Simulation summary

Sc2NiAg in P4/mmm, #123 by r2SCAN -> theoretical VBM–CBM gap 0.0 eV
Pt2Al3 in P-3m1, #164, ε_[0001] = +2.4%, uniaxial by rMS-RPBEl -> theoretical VBM–CBM gap 0.0 eV
TaVGe in Imma, #74, ε_[100] = -2.4%, uniaxial by HSE06 -> theoretical VBM–CBM gap 0.0 eV
Sr2MoRhO6 in R-3, #148 by optB88-vdW -> theoretical VBM–CBM gap 0.0 eV
Ag12CuAu in Cmmm, #65 by r2SCAN -> theoretical VBM–CBM gap 0.0 eV
wurtzite MgTe in P63mc by r2SCAN -> theoretical VBM–CBM gap 3.2 eV [experimental value: band gap = 3.49 eV (β, wurtzite, direct)]
InTlF6 in R-3, #148 by ωB97X -> theoretical VBM–CBM gap 9.7 eV
Zn5STe4 in I-4 by DD-PBE0 -> theoretical VBM–CBM gap 1.9 eV
Sc3CuSiS7 in P6_3, #173 by PBEsol -> theoretical VBM–CBM gap 1.5 eV
TaPt2SSe5 in P3m1, #156 by r2SCAN+rVV10 -> theoretical VBM–CBM gap 0.0 eV
HfTe2I2 in P-1, #2 by HSE06+D3 -> theoretical VBM–CBM gap 1.6 eV
MgAg2Mn2O6 in R-3, #148 by HSE06 -> theoretical VBM–CBM gap 2.6 eV